DFT results

Compound; Case; Theory; Remark; Result
elementary step MoOF4* + * → MoF4* + O* on Mo(111); -; optB88-vdW//rev-vdW-DF2; "the same calculation in rev-vdW-DF2 missed its lab check; it probably has a faster way to split; a reactant or product has no intact minimum; further bonds break past the saddle"; "activation barrier from the adsorbed reactant 0.78 eV; energy of the transition state relative to the gas-phase reactant -3.93 eV"
surface decomposition of CH3CH* to CH3C* + H* on the Al termination of Al3Ta(110); -; rev-vdW-DF2; this method missed its lab check; activation barrier from the adsorbed reactant 0.86 eV
reaction cyclo[CH(SiI)CHCHCHCH]* → (Cp)* + SiI* on Sc/Si-terminated ScSi(010) (axes c < a < b); -; rev-vdW-DF2; "this method missed its lab check; the path may rise further; a lower path, on which other bonds change too, may exist; the barrier may be far too high, as the path may not begin at the reactant's lowest pose; only an estimate, as no saddle converged"; activation barrier from the adsorbed reactant 0.79 eV
Al(CH3)ClI(ads) → AlClI(ads) + CH3(ads) on Al-terminated theta-CuAl2(001); -; optB88-vdW//rev-vdW-DF2; the same calculation in rev-vdW-DF2 missed its lab check; "activation barrier from the adsorbed reactant 0.81 eV; energy of the transition state relative to the gas-phase reactant -1.09 eV"
the reaction RhCl(PF3)2* → Rh(PF3)2* + Cl* on Rh(111) precovered with 3.8 NH per nm²; 1.57 nm² cell; optB88-vdW//rev-vdW-DF2; "the same calculation in rev-vdW-DF2 missed its lab check on clean surfaces' barriers; it may split as it lands"; activation barrier from the adsorbed reactant 0.41 eV
SiClI2* → SiI2* + Cl* on C49 TiSi2(021) (Si-terminated, a < c < b setting); -; r2SCAN+rVV10//rev-vdW-DF2; "the same calculation in rev-vdW-DF2 missed its lab check; the surface itself rearranges; an adsorbate has partly split; the barrier may be far too high, as the path may not begin at the reactant's lowest pose"; activation barrier from the adsorbed reactant 0.69 eV
reaction Ir(acac)(CO)2* → Ir(acac)(CO)* + CO* on Si-terminated IrSi(011) (axes b < a < c); acac: acetylacetonate; rev-vdW-DF2; "this method missed its lab check; the saddle has no imaginary mode on a rigid slab"; "activation barrier from the adsorbed reactant 0.46 eV; energy of the transition state relative to the gas-phase reactant -2.30 eV"
elementary step CH2CHCHCCCH2* → CH2CCCHCHCH* + H* at the Al/Ir-terminated (110) surface of IrAl; -; RPBE//rev-vdW-DF2; -; "activation barrier from the adsorbed reactant 0.72 eV; energy of the transition state relative to the gas-phase reactant -1.12 eV"
elementary step HCHO* + * → CH2* + O* on W(110); -; optB88-vdW//rev-vdW-DF2; the same calculation in rev-vdW-DF2 missed its lab check; "activation barrier from the adsorbed reactant 0.29 eV; energy of the transition state relative to the gas-phase reactant -2.09 eV"
reaction CN* → C* + N* on Hf/N-terminated HfN(100); -; optB88-vdW//rev-vdW-DF2; "the same calculation in rev-vdW-DF2 missed its lab check; the program warned about an electronic state; a much lower path may exist"; activation barrier from the adsorbed reactant 3.46 eV
elementary step CHNH* → HCN* + H* at the Al/Co-terminated (110) surface of CoAl; -; optB88-vdW//rev-vdW-DF2; the same calculation in rev-vdW-DF2 missed its lab check; activation barrier from the adsorbed reactant 1.34 eV
the reaction cyclo[CH2CH2CH2CH2CH2CH2]* → cyclo[CH2CH2CH2CH2CH2CH]* + H* on Mo/N-terminated β-Mo2N(001); -; optB88-vdW//rev-vdW-DF2; the same calculation in rev-vdW-DF2 missed its lab check; "activation barrier from the adsorbed reactant 0.80 eV; energy of the transition state relative to the gas-phase reactant 0.01 eV"
bond scission of adsorbed CHCHCH that gives C2H2* and CH* on Si-terminated MoSi2(112) with the tetragonal crystal structure; -; optB88-vdW//rev-vdW-DF2; "the same calculation in rev-vdW-DF2 missed its lab check; the surface itself rearranges"; activation barrier from the adsorbed reactant 1.17 eV
the reaction CH2NH2* → CH2NH* + H* on Si-terminated MnP-type RhSi(011) (axes b < a < c); -; optB88-vdW//rev-vdW-DF2; the same calculation in rev-vdW-DF2 missed its lab check; activation barrier from the adsorbed reactant 0.94 eV
dissociation of adsorbed cyclo[CH2CHCHCHCHCH] into adsorbed C6H6 and H on the Co(0001) surface; -; optB88-vdW//rev-vdW-DF2; the same calculation in rev-vdW-DF2 missed its lab check; activation barrier from the adsorbed reactant 0.50 eV
surface decomposition of NH3* to NH2* + H* on the Si termination of NiSi2(111); -; rev-vdW-DF2; this method missed its lab check; "activation barrier from the adsorbed reactant 0.86 eV; energy of the transition state relative to the gas-phase reactant 0.09 eV"